With r2SCAN + SOC, we obtain for PI3 (P63) a r²SCAN bandgap including SOC of 2.02 eV.

Calculations on SnThRb₂Te₄ (P2/m, no. 10) with r2SCAN + SOC yield a r²SCAN bandgap including SOC of 1.12 eV.

With r2SCAN + SOC, we obtain for Be₂BO₃Br (R-3c, no. 167) a r²SCAN bandgap including SOC of 5.43 eV.

With r2SCAN + SOC, we obtain for Ga₂Ca₂Se₂S₃ (P-3m1, no. 164) a r²SCAN bandgap including SOC of 1.30 eV.

With r2SCAN + SOC, we obtain for Sr₃In₂Se₆O₁₈ (R-3c, no. 167) a r²SCAN bandgap including SOC of 4.35 eV.

With r2SCAN + SOC, we obtain for Mg₂TeO₅ (C2/c, no. 15) a r²SCAN bandgap including SOC of 3.28 eV.

Calculations on ZnSe₂O₅ (Pbcn, no. 60) with r2SCAN + SOC yield a r²SCAN bandgap including SOC of 3.51 eV.

With r2SCAN + SOC, we obtain for C₁₂H₈Br₂N₂O₂Os (Pc, no. 7) a r²SCAN bandgap including SOC of 1.95 eV.

With r2SCAN + SOC, we obtain for TlHIF₇ (P-1, no. 2) a r²SCAN bandgap including SOC of 4.65 eV.

With r2SCAN + SOC, we obtain for C₁₅H₁₄Cl₂N₂O₂ (P-1, no. 2) a r²SCAN bandgap including SOC of 3.47 eV.

Calculations on C₅H₇CdCl₂N₃O₃ (P-1, no. 2) with r2SCAN + SOC yield a r²SCAN bandgap including SOC of 2.45 eV.

With r2SCAN + SOC, we obtain for C₄H₇N₈NaO₃ (P-1, no. 2) a r²SCAN bandgap including SOC of 3.80 eV.